Calculations on the loss of one Cl atom from adsorbed RuCl4 to the Ru(0001) surface, leaving RuCl3* and Cl*, at a chlorine precoverage of 5.9 atoms per nm² (periodic surface cell of 1.02 square nanometres) with harmonic transition-state theory on r2SCAN+rVV10//rev-vdW-DF2 (remark: the same calculation in rev-vdW-DF2 missed its lab check on clean surfaces' barriers; an adsorbed state may be short-lived; the barrier may be too high, as the path starts above the reactants' lowest state; only an estimate, as no saddle converged; may be too fast, as any rise to the separated fragments isn't counted; may be bound too weakly, as this method favours another spin) yield a log10 of the forward rate constant in s⁻¹ (200 °C) of 7.0, a log10 of the forward rate constant in s⁻¹ (300 °C) of 8.1 and a log10 of the forward rate constant in s⁻¹ (400 °C) of 8.8.